formula  system  theory  remark  result
unmodified RuAl (110) surface  ordered monolayer of the phosphonic acid C4H11O3P (R-PO(OH)2 → RPO3H* + ½ H2, R = butyl), coverage 3.99 molecules nm⁻², 1 per surface cell  optB88-vdW on rev-vdW-DF2 geometries  not checked against measurements; r2SCAN+rVV10's magnetism here may be an artefact  SAM formation energy per molecule vs the unfunctionalized surface and gas-phase precursor (negative if exothermic) -2.48 eV
pristine Nb(110)  ordered monolayer of the amine C8H19N (R-NH2 → RNH2*, R = octyl), coverage 4.34 molecules nm⁻², 1 per surface cell  rev-vdW-DF2  not checked against measurements  SAM formation energy per molecule vs the unfunctionalized surface and gas-phase precursor (negative if exothermic) -1.51 eV; ΔE_rxn per unit area (vs uncoated surface + gas, negative if exothermic) -6.6 eV/nm²; work function of the bare surface 4.68 eV
bare tetragonal SrTiO3(001), TiO2-ended  ordered monolayer of the phosphonic acid C10H6F17O3P (R-PO(OH)2 → RPO3H* + H*, R = 1H,1H,2H,2H-perfluorodecyl, H* on a surface anion), coverage 3.3 molecules nm⁻², 1 per surface cell  BEEF-vdW on rev-vdW-DF2 geometries  not checked against measurements  SAM formation energy per molecule vs the unfunctionalized surface and gas-phase precursor (negative if exothermic) -3.44 eV
pristine Ir(111)  ordered monolayer of the alcohol C12H26O (R-OH → RO* + ½ H2, R = dodecyl), coverage 4.49 molecules nm⁻², 2 per surface cell  BEEF-vdW on rev-vdW-DF2 geometries  not checked against measurements; a thicker slab probably binds a little more strongly  SAM formation energy per molecule vs the unfunctionalized surface and gas-phase precursor (negative if exothermic) -0.48 eV
pristine Pt(111)  ordered monolayer of the alkyne C10H18 (R-C≡CH → RCC* + ½ H2, R = octyl), coverage 4.28 molecules nm⁻², 2 per surface cell  optB88-vdW on rev-vdW-DF2 geometries  not checked against measurements  SAM formation energy per molecule vs the unfunctionalized surface and gas-phase precursor (negative if exothermic) -1.86 eV
unmodified NiAl (110) surface  ordered monolayer of the alkyne C10H18 (R-C≡CH → RCC* + ½ H2, R = octyl), coverage 3.46 molecules nm⁻², 2 per surface cell  rev-vdW-DF2  not checked against measurements  SAM formation energy per molecule vs the unfunctionalized surface and gas-phase precursor (negative if exothermic) -1.70 eV; ΔE_rxn per unit area (vs uncoated surface + gas, negative if exothermic) -5.9 eV/nm²; work function of the bare surface 4.89 eV
bare Pd(111)  ordered monolayer of the amine C10H6F17N (R-NH2 → RNH2*, R = 1H,1H,2H,2H-perfluorodecyl), 2.54 molecules per nm², 1 per cell  BEEF-vdW on rev-vdW-DF2 geometries  not checked against measurements; r2SCAN+rVV10's magnetism here may be an artefact  SAM formation energy per molecule vs the unfunctionalized surface and gas-phase precursor (negative if exothermic) -1.42 eV; work function of the bare surface 5.47 eV
pristine Ni(111)  ordered monolayer of the amine C12H27N (R-NH2 → RNH2*, R = dodecyl), coverage 3.85 molecules nm⁻², 1 per surface cell  r²SCAN+rVV10 on rev-vdW-DF2 geometries  not checked against measurements  SAM formation energy per molecule vs the unfunctionalized surface and gas-phase precursor (negative if exothermic) -1.93 eV; work function of the bare surface 5.00 eV
unmodified TiN (100) surface  ordered monolayer of the alcohol C4H10O (R-OH → RO* + ½ H2, R = butyl), coverage 3.2 molecules nm⁻², 2 per surface cell  optB88-vdW on rev-vdW-DF2 geometries  not checked against measurements  SAM formation energy per molecule vs the unfunctionalized surface and gas-phase precursor (negative if exothermic) -1.88 eV
bare rutile SnO2(110)  ordered monolayer of the phosphonic acid C11H25O3P (R-PO(OH)2 → RPO3H* + H*, R = undecyl, H* on a surface anion), 4.66 molecules per nm², 2 per cell  BEEF-vdW on rev-vdW-DF2 geometries  not checked against measurements; sensitive to the slab's thickness; not every molecule is bonded to the surface; a proton has passed between the heads, so the equation gives their average form  SAM formation energy per molecule vs the unfunctionalized surface and gas-phase precursor (negative if exothermic) -2.70 eV
hydroxylated α-Al2O3(0001) surface with 15.3 bridging OH groups per nm²  ordered monolayer of the aminosilane C10H16F9NSi (O-H* + R-SiMe2(NMe2) → O-SiMe2R* + HNMe2, R = 1H,1H,2H,2H-perfluorohexyl), coverage 2.04 molecules nm⁻², 2 per surface cell  BEEF-vdW on rev-vdW-DF2 geometries  not checked against measurements  SAM formation energy per molecule vs the unfunctionalized surface and gas-phase precursor (negative if exothermic) -0.50 eV
pristine Al(111)  ordered monolayer of the phosphonic acid C7H9O3P (R-PO(OH)2 → RPO3H* + ½ H2, R = benzyl), coverage 4.15 molecules nm⁻², 2 per surface cell  rev-vdW-DF2  not checked against measurements; a thicker slab binds a little more weakly  SAM formation energy per molecule vs the unfunctionalized surface and gas-phase precursor (negative if exothermic) -2.76 eV; ΔE_rxn per unit area (vs uncoated surface + gas, negative if exothermic) -11.5 eV/nm²
unmodified GaN (10-10) surface  ordered monolayer of the carboxylic acid C3H6O2 (R-COOH → RCOO* + H*, R = ethyl, H* on a surface anion), coverage 3.04 molecules nm⁻², 1 per surface cell  BEEF-vdW on rev-vdW-DF2 geometries  not checked against measurements  SAM formation energy per molecule vs the unfunctionalized surface and gas-phase precursor (negative if exothermic) -3.29 eV
rutile GeO2, clean (110) surface  ordered monolayer of the phosphonic acid C6H7O3P (R-PO(OH)2 → RPO3H* + H*, R = phenyl, H* on a surface anion), coverage 3.74 molecules nm⁻², 2 per surface cell  BEEF-vdW on rev-vdW-DF2 geometries  not checked against measurements; sensitive to the slab's thickness; a proton has passed between the heads, so the equation gives their average form  SAM formation energy per molecule vs the unfunctionalized surface and gas-phase precursor (negative if exothermic) -2.05 eV
pristine Ta(110)  ordered monolayer of the sulfonic acid C6H6O3S (R-SO3H → RSO3* + ½ H2, R = phenyl), coverage 4.35 molecules nm⁻², 2 per surface cell  BEEF-vdW on rev-vdW-DF2 geometries  not checked against measurements  SAM formation energy per molecule vs the unfunctionalized surface and gas-phase precursor (negative if exothermic) -2.51 eV; work function of the bare surface 5.00 eV
HfO2(001) (monoclinic, clean surface)  ordered monolayer of the carboxylic acid C12H22O2 (R-COOH → RCOO* + H*, R = undec-10-enyl, H* on a surface anion), coverage 2.53 molecules nm⁻², 2 per surface cell  rev-vdW-DF2  not checked against measurements; the surface may rebuild to a lower form; includes a rearrangement of the surface  SAM formation energy per molecule vs the unfunctionalized surface and gas-phase precursor (negative if exothermic) -3.29 eV; ΔE_rxn per unit area (vs uncoated surface + gas, negative if exothermic) -8.3 eV/nm²
unmodified ZrN (100) surface  ordered monolayer of the amine C6H7N (R-NH2 → RNH2*, R = phenyl), coverage 3.18 molecules nm⁻², 1 per surface cell  optB88-vdW on rev-vdW-DF2 geometries  not checked against measurements  SAM formation energy per molecule vs the unfunctionalized surface and gas-phase precursor (negative if exothermic) -1.42 eV
pristine Au(111)  ordered monolayer of the phosphonic acid C11H25O4P (R-PO(OH)2 → RPO3H* + ½ H2, R = 11-hydroxyundecyl), coverage 4.58 molecules nm⁻², 1 per surface cell  BEEF-vdW on rev-vdW-DF2 geometries  not checked against measurements; without the herringbone reconstruction  SAM formation energy per molecule vs the unfunctionalized surface and gas-phase precursor (negative if exothermic) -0.72 eV; work function of the bare surface 5.34 eV
clean hexagonal La2O3(0001) slab  ordered monolayer of the thiol C4H10S (R-SH → RS* + H*, R = butyl, H* on a surface anion), coverage 3.74 molecules nm⁻², 2 per surface cell  optB88-vdW on rev-vdW-DF2 geometries  not checked against measurements; includes a rearrangement of the surface  SAM formation energy per molecule vs the unfunctionalized surface and gas-phase precursor (negative if exothermic) -1.79 eV
Si(111), with one OH on each top Si atom  ordered monolayer of the silanetriol C8H20O3Si (O-H* + R-Si(OH)3 → O-Si(OH)2R* + H2O, R = octyl), 3.13 molecules per nm², 2 per cell  BEEF-vdW on rev-vdW-DF2 geometries  not checked against measurements; the silanes aren't cross-linked  SAM formation energy per molecule vs the unfunctionalized surface and gas-phase precursor (negative if exothermic) -1.20 eV
unmodified AlN (10-10) surface  ordered monolayer of the thiol C2H6S (R-SH → RS* + H*, R = ethyl, H* on a surface anion), coverage 2.59 molecules nm⁻², 2 per surface cell  optB88-vdW on rev-vdW-DF2 geometries  not checked against measurements  SAM formation energy per molecule vs the unfunctionalized surface and gas-phase precursor (negative if exothermic) -3.21 eV
pristine Cu(100)  ordered monolayer of the alcohol C12H26O (R-OH → RO* + ½ H2, R = dodecyl), coverage 4.51 molecules nm⁻², 2 per surface cell  rev-vdW-DF2  not checked against measurements  SAM formation energy per molecule vs the unfunctionalized surface and gas-phase precursor (negative if exothermic) -1.38 eV; ΔE_rxn per unit area (vs uncoated surface + gas, negative if exothermic) -6.2 eV/nm²; work function of the bare surface 4.81 eV
pristine Ti(0001)  ordered monolayer of the carboxylic acid C11H5F17O2 (R-COOH → RCOO* + ½ H2, R = 1H,1H,2H,2H-perfluorodecyl), coverage 2.25 molecules nm⁻², 1 per surface cell  r²SCAN+rVV10 on rev-vdW-DF2 geometries  not checked against measurements; r2SCAN+rVV10's magnetism here may be an artefact; a carboxylate has bent over, and binds through its carbon too; without spin, though the layer may be magnetic  SAM formation energy per molecule vs the unfunctionalized surface and gas-phase precursor (negative if exothermic) -6.31 eV
hydroxylated wurtzite ZnO(0001), with 5.6 bridging OH per nm²  ordered monolayer of the aminosilane C8H21NSi (O-H* + R-SiMe2(NMe2) → O-SiMe2R* + HNMe2, R = butyl), coverage 2.77 molecules nm⁻², 1 per surface cell  r²SCAN+rVV10 on rev-vdW-DF2 geometries  not checked against measurements; the polar slab has an unscreened field  SAM formation energy per molecule vs the unfunctionalized surface and gas-phase precursor (negative if exothermic) -1.26 eV
pristine W(110)  ordered monolayer of the carboxylic acid C7H6O2 (R-COOH → RCOO* + ½ H2, R = phenyl), coverage 4.04 molecules nm⁻², 2 per surface cell  BEEF-vdW on rev-vdW-DF2 geometries  not checked against measurements; a carboxylate has bent over, and binds through its carbon too; a ring has leant over, and binds through its carbons  SAM formation energy per molecule vs the unfunctionalized surface and gas-phase precursor (negative if exothermic) -1.79 eV
bare Ru(0001)  ordered monolayer of the phosphonic acid C7H9O3P (R-PO(OH)2 → RPO3H* + ½ H2, R = benzyl), 3.97 molecules per nm², 2 per cell  BEEF-vdW on rev-vdW-DF2 geometries  not checked against measurements  SAM formation energy per molecule vs the unfunctionalized surface and gas-phase precursor (negative if exothermic) -1.66 eV; work function of the bare surface 5.24 eV
clean β-Ga2O3(010)  ordered monolayer of the thiol C18H38S (R-SH → RS* + H*, R = octadecyl, H* on a surface anion), coverage 4.37 molecules nm⁻², 3 per surface cell  optB88-vdW on rev-vdW-DF2 geometries  not checked against measurements; the uncoated surface has a lower, rebuilt form  SAM formation energy per molecule vs the unfunctionalized surface and gas-phase precursor (negative if exothermic) -4.01 eV
rutile TiO2, clean (110) surface  ordered monolayer of the alcohol C4H10O (R-OH → RO* + H*, R = butyl, H* on a surface anion), coverage 2.61 molecules nm⁻², 1 per surface cell  r²SCAN+rVV10 on rev-vdW-DF2 geometries  not checked against measurements; sensitive to the slab's thickness  SAM formation energy per molecule vs the unfunctionalized surface and gas-phase precursor (negative if exothermic) -1.61 eV
bare MgO(100)  ordered monolayer of the alcohol C10H5F17O (R-OH → RO* + H*, R = 1H,1H,2H,2H-perfluorodecyl, H* on a surface anion), 3.79 molecules per nm², 2 per cell  r²SCAN+rVV10 on rev-vdW-DF2 geometries  not checked against measurements; protons moved, so the layer isn't quite the equation's product  SAM formation energy per molecule vs the unfunctionalized surface and gas-phase precursor (negative if exothermic) -1.64 eV
4H-SiC (0001) bearing a single OH on each uppermost Si atom  ordered monolayer of the silanetriol C12H12O3Si (O-H* + R-Si(OH)3 → O-Si(OH)2R* + H2O, R = biphenyl-4-yl), coverage 3.49 molecules nm⁻², 2 per surface cell  rev-vdW-DF2  not checked against measurements; on the hexagonally stacked one of this polytype's two terraces; the silanes aren't cross-linked  SAM formation energy per molecule vs the unfunctionalized surface and gas-phase precursor (negative if exothermic) -0.95 eV; ΔE_rxn per unit area (vs uncoated surface + gas, negative if exothermic) -3.3 eV/nm²
pristine Ag(111)  ordered monolayer of the amine C12H27N (R-NH2 → RNH2*, R = dodecyl), coverage 5.56 molecules nm⁻², 2 per surface cell  rev-vdW-DF2  not checked against measurements; not every molecule is bonded to the surface  SAM formation energy per molecule vs the unfunctionalized surface and gas-phase precursor (negative if exothermic) -1.49 eV; ΔE_rxn per unit area (vs uncoated surface + gas, negative if exothermic) -8.3 eV/nm²